Crystal, Symmetry, Case, Method, Remark, Result
InZn3Mg4, P4/mmm, -, LDA, doubtful: it includes the strain energy of another functional's geometry, formation energy -0.1 eV/atom
Zn2PdBa, R-3m, +3.6% isotropic strain within the (0001) plane, r2SCAN, -, strain normal to the (0001) plane -2.078 %
Ni2HfSi2, I4/mmm, -, PET-OMAD-S (machine-learned potential), -, shear modulus (Hill average) 68.66 GPa; Young's modulus (Hill average) 182.2 GPa; elastic constant C11 242.4 GPa; elastic constant C12 124.9 GPa; elastic constant C13 148.9 GPa; elastic constant C33 254.4 GPa
BeMgSbH, P3m1, -, r2SCAN, -, volume 16 Å³/atom